Calculations on the reaction Hf(C2H5)* + F* + Zn(C2H5)2(g) → Hf(C2H5)2* + ZnF(C2H5)(g) at a top Hf atom (originally bonded to 6 F; already out on the surface, 6.3 Å from its lattice site) on fluorinated m-HfO2(-111) with 18.3 F/nm² (for a reconstructed variant of the surface, lateral cell area 1.31 nm²) with ωB97M-V//r2SCAN+rVV10 (remark: not checked against measurements; the surface has many rebuilt forms, and lower ones may exist; the surface is metastable, as it has a lower form) yield an energy change on ligand uptake of 1.15 eV.